First-principles data

Q: What does optB86b-vdW on r2SCAN geometries give for dissolved Co in TiSi2 (Fddd) (rich limits set by the pure elements or spontaneous vacancies, ignoring other compounds) (remark: the same calculation in r2SCAN missed its lab check; this route is in doubt)?
A: The equilibrium activation energy for diffusion by the Ti vacancy mechanism, relative to its most stable site (Ti-rich limit) is 8.77 eV, the activation energy for Si-vacancy-mediated diffusion at equilibrium under Ti-rich conditions, referenced to the most stable site is 1.95 eV, the activation energy for Ti-vacancy-mediated diffusion at equilibrium under Si-rich conditions, referenced to the most stable site is 5.94 eV and the equilibrium activation energy for diffusion by the Si vacancy mechanism, relative to its most stable site (Si-rich limit) is 4.08 eV.

Task: estimate the optB86b-vdW on r2SCAN geometries result for dissolved Cu in Ti5Si3 (P63/mcm) (rich limits set by the pure elements or spontaneous vacancies, ignoring other compounds) (remark: the same calculation in r2SCAN missed its lab check).
Answer: equilibrium activation energy for diffusion by the Ti vacancy mechanism, relative to its most stable site (Ti-rich limit) 6.69 eV and activation energy for Ti-vacancy-mediated diffusion at equilibrium under Si-rich conditions, referenced to the most stable site 3.83 eV

Task: estimate the RPBE on r2SCAN geometries result for ruthenium impurity atoms dissolved in TiN (Fm-3m, #225) (rich limits set by the pure elements or spontaneous vacancies, ignoring other compounds) (remark: the same calculation in r2SCAN missed its lab check).
Answer: equilibrium activation energy for diffusion by the Ti vacancy mechanism, relative to its most stable site (Ti-rich limit) 4.75 eV, activation energy for N-vacancy-mediated diffusion at equilibrium under Ti-rich conditions, referenced to the most stable site 3.81 eV, activation energy for Ti-vacancy-mediated diffusion at equilibrium under N-rich conditions, referenced to the most stable site 2.99 eV and equilibrium activation energy for diffusion by the N vacancy mechanism, relative to its most stable site (N-rich limit) 9.10 eV

Task: estimate the optB86b-vdW on r2SCAN geometries result for cobalt impurity atoms dissolved in Ti2N (P4_2/mnm, #136) (rich limits set by the pure elements or spontaneous vacancies, ignoring other compounds) (remark: the same calculation in r2SCAN missed its lab check).
Answer: equilibrium activation energy for diffusion by the Ti vacancy mechanism, relative to its most stable site (Ti-rich limit) 6.28 eV and activation energy for Ti-vacancy-mediated diffusion at equilibrium under N-rich conditions, referenced to the most stable site 3.48 eV